1. C3 Ta2 Ti1 (I4/mmm): PET-OMAD-S (machine-learned potential) volume 11 Å³/atom
2. F1 Ga1 Mo1 O4 (P4/nmm), at 8 GPa: HSE volume 12 Å³/atom
3. Al2 Sr1 Te4 (I422), -1.5% biaxial strain in the (001) plane: WC volume 32 Å³/atom
4. Sr2Ir2AlSi (P4mm), -1.5% biaxial strain in the (001) plane: SCAN volume 23 Å³/atom
5. Hf3 Mg1 N4 (Pm-3m): GGA-PBEsol volume 11 Å³/atom
6. L11 PtCu, at 3 GPa: rev-vdW-DF2 volume 14 Å³/atom
7. ordered Mg0.5Cd0.5GeBiAs (C2): DFT-LDA volume 28 Å³/atom
8. Al1 B4 N3 P2 (R3m), -1% biaxial strain in the (0001) plane: GGA-PBEsol volume 9 Å³/atom
9. Na6S2Se (I4/mmm): PBEsol+U volume 24 Å³/atom
10. As2 Cd1 P2 Pb1 Sr4 (Pm): MACE-MPA-0 (machine-learned potential) volume 31 Å³/atom
11. Sn4GeTe5 (I4): GGA-PBEsol volume 30 Å³/atom
12. Cr2 Ni3 P3 Pd1 (Amm2): GGA-PBEsol volume 11 Å³/atom